At the r2SCAN level, the (100) surface plane of Pt4In (I4/m) (12.5 Å film) shows a surface formation energy of 1.66 J m⁻².

At the r2SCAN level, the (110) surface plane of NbPt2 (I4/mmm) (9.6 Å film) shows a surface formation energy of 1.83 J m⁻².

At the PBEsol level, the (10-10) surface plane of NiAl5 (P-3m1) (7.3 Å film) shows a surface formation energy of 1.17 J m⁻².

At the HSEsol level, the (100) surface plane of LaSnO (P4/nmm) (6.1 Å film) (remark: doubtful: it includes the strain energy of another functional's geometry) shows a surface formation energy of 0.69 J m⁻².

At the HSE06 level, the (100) surface plane of Ag8Ge (I4/mmm) (4.3 Å film) (remark: doubtful: it includes the strain energy of another functional's geometry) shows a surface formation energy of 0.91 J m⁻².

At the SevenNet-l3i5 (machine-learned potential) level, the (001) surface plane of MgCo4Sn6 (I-42m) (4.7 Å film) shows a surface formation energy of 0.71 J m⁻².

According to PBEsol, the (11-20) surface plane of Co2Cu5 (R-3m) (6.2 Å film) has a surface formation energy of 2.21 J m⁻².

At the r2SCAN level, the (110) surface plane of HfTiSe4 (Imma) (12.9 Å film) shows a surface formation energy of 0.44 J m⁻².

According to PET-OMat-S (machine-learned potential), the (100) surface plane of NpAsS (P4/nmm) (3.8 Å film) has a surface formation energy of 0.75 J m⁻².

At the PBEsol level, the (10-10) surface plane of LaPdCd (P-62m) (13.2 Å film) shows a surface formation energy of 1.19 J m⁻².

At the AM05 level, the (100) surface plane of ScZrS (P4/nmm) (3.6 Å film) (remark: doubtful: it includes the strain energy of another functional's geometry) shows a surface formation energy of 1.53 J m⁻².

According to PBEsol+SOC, the (110) surface plane of HfCrFeAl (F-43m) (4.3 Å film) has a surface formation energy of 2.25 J m⁻².

According to HSE06, the (11-20) surface plane of Ti2NAs (R3m) (7.8 Å film) (remark: doubtful: it includes the strain energy of another functional's geometry) has a surface formation energy of 1.85 J m⁻².

According to HSE06, the (001) surface plane of strontium orthosilicate (Fddd) (6.4 Å film) has a surface formation energy of 0.73 J m⁻².

According to vdW-DF3-opt2, the (110) surface plane of Ti2CrRh (P4/mmm) (4.2 Å film) has a surface formation energy of 2.50 J m⁻².

At the PET-OMAD-S (machine-learned potential) level, the (111) surface of Rh3Sn (Pm-3m) (11.3 Å film) shows a surface formation energy of 1.56 J m⁻².

According to HSE06, the (110) surface plane of ZnAl (P4/mmm) (6.0 Å film) (remark: doubtful: it includes the strain energy of another functional's geometry) has a surface formation energy of 0.99 J m⁻².

At the HSE06 level, the (100) surface plane of GdPd2Si (Pnma) (3.7 Å film) (remark: doubtful: it includes the strain energy of another functional's geometry) shows a surface formation energy of 1.57 J m⁻².

At the PBEsol level, the (010) surface plane of Ti2Nb2CN3 (C2/m) (4.6 Å film) shows a surface formation energy of 3.07 J m⁻².

According to PBEsol, the (001) surface of ZrNiSi (I4/mmm) (6.5 Å film) has a surface formation energy of 2.14 J m⁻².

According to PBEsol, the (311) surface of PtCu3 (Pm-3m) (4.4 Å film) has a surface formation energy of 2.08 J m⁻².

According to BEEF-vdW, the (110) surface of Ca3Mg2Ga4 (C2/m) (12.4 Å film) (remark: doubtful: it includes the strain energy of another functional's geometry) has a surface formation energy of 0.81 J m⁻².

According to r2SCAN, the (10-10) surface plane of La6In2Al (P-62m) (21.9 Å film) has a surface formation energy of 0.88 J m⁻².

According to EAM (force field), the (10-10) surface plane of CoAg (P-3m1) (4.7 Å film) has a surface formation energy of 1.18 J m⁻².